HSE06 predicts that the (W_In–v_Ga) defect complex in monoclinic indium gallium zinc oxide (space group No. 10) (Ga and Zn ordered in rows, charge +2, spin 1, on the In site with 6 O at a mean 2.19 Å, about C1 symmetry, nucleus: In with 6 O at 2.11 to 2.29 Å, 4.99 Å from the atom with the most spin) (remark: the isotropic part lacks core polarization) has a smallest-magnitude principal component of the indium-115 hyperfine interaction of -5.06 MHz, an A(¹¹⁵In) principal value (second largest in magnitude) of -5.33 MHz and a principal ¹¹⁵In hyperfine coupling constant of largest magnitude of -5.47 MHz. r2SCAN+rVV10 predicts that a 4-atom Al cluster on Pt(111) (lowest heaped or upright form) has a minimum Al–Al distance within the cluster of 2.60 angstrom, a shortest distance to a surface Pt atom of 2.36 angstrom, a total Bader charge of the cluster of 4.13 e, a net Hirshfeld spin moment of the cluster of 0.2 μ_B and an adhesion energy relative to the free cluster frozen in its supported geometry (positive = bound) of 12.81 eV. rev-vdW-DF2 predicts that solid Os3(CO)12 (molecular crystal, space group P21/c, 4 formula units per primitive cell) (remark: this method missed its lab check on differences between like compounds; melting and decomposition are ignored; this method overstates metal-organics' vapor pressures, on average over tenfold; this functional's sublimation energies depend on the pseudopotentials) has a log₁₀(P_sat/Pa) at 25 °C of -1.0, a log₁₀(P_sat/Pa) at 75 °C of 1.9, a log₁₀(P_sat/Pa) at 125 °C of 4.0 and a T_subl at p_sat = 1 Torr of 354 K. transition-state theory on r2SCAN+rVV10 predicts that the reaction Ru(C6H6)(chd) → C12H13Ru* + H* (by C-H scission, and then H2O leaves to the gas, taking the surface's OH with it; Ru(C6H6)(chd) = (benzene)(1,3-cyclohexadiene)ruthenium) on Cu2O(100) with 5.6 bridging OH per nm² (a model of copper's native oxide) (1.43 nm² cell, gas at 10 Pa) (remark: this method missed its lab check on sticking probabilities; a lower path may exist) has an Arrhenius activation energy for reaction from the adsorbed state (250 °C) of 1.45 eV, a log10 of the prefactor of the reaction from the adsorbed state in s⁻¹ at 250 °C of 13.3, a log10 of the first-order rate constant for reaction of the adsorbed species, in s⁻¹, at 250 °C of -0.7, a base-10 logarithm of the reverse rate coefficient in s⁻¹ at 250 °C of -0.7 and a log10 of the fraction of impinging molecules that react at 250 °C of -9.7. r2SCAN+rVV10 predicts that the reaction Si-N + NH3 → Si-NH2 + H-N of one molecule with one Si-N bond in Si-rich hydrogenated amorphous silicon nitride (a-SiN:H, 13 at.% H, Si52N56H16 supercell) (at one 1.78 Å bond picked for a low transition state, with the attacked Si bonded to 3 N and 1 Si, and the leaving N to 3 Si at angles of 103° and 113° to the bond) (remark: this method missed its lab check on reaction energies; the glass is a bond-switching model) has a Gibbs free energy of reaction at 25 °C with each gas at 1 bar of 0.26 eV, a Gibbs free energy of reaction at 400 °C with each gas at 1 bar of 0.88 eV and a Gibbs free energy of reaction at 900 °C with each gas at 1 bar of 1.64 eV. ωB97M-V//ωB97X-D3(BJ) gives gaseous RhFCl2 (name: dichlorofluororhodium) a spin multiplicity of the lowest electronic state of 3. ωB97M-V//ωB97X-D3(BJ) gives the reaction TaHCl(g) + e⁻ → TaCl⁺(g) + H(g) + 2e⁻ (remark: not checked against measurements; a ground state's spin is unsure) a thermochemical reaction threshold ΔE(0 K) of 10.38 eV. rev-vdW-DF2 gives the reaction cyclo[CH(SiH2)CHCHCHCH]* → cyclo[CH(SiH)CHCHCHCH]* + H* on Si-terminated TiSi(210) (axes b < c < a) (remark: not checked against measurements) a Δ_rE for separately adsorbed species of 0.05 eV.